At the DFT (r2SCAN) level, Sc in an interstitial position (Sc_i) in Si (silicon) (spin magnetic moments of 1 and 2 μB in charge states +2 and +1, respectively) (remark: the spin is unsure; such values missed their lab check) shows a ΔE_rel at q = +2, initial geometry q = +1 of 0.05 eV, a Huang–Rhys factor in charge state +2, starting from the geometry of charge state +1 of 2.0, a ħω_eff, charge state q = +2, along the +2/+1 configuration coordinate of 26 meV, a ΔE_rel at q = +1, initial geometry q = +2 of 0.05 eV, a Huang–Rhys factor in charge state +1, starting from the geometry of charge state +2 of 1.9 and a ħω_eff, charge state q = +1, along the +2/+1 configuration coordinate of 26 meV.